Calculated properties

RuP in Pnma, (101) surface, ending in P over P and Ru by DFT (r2SCAN) => work function 5.2 eV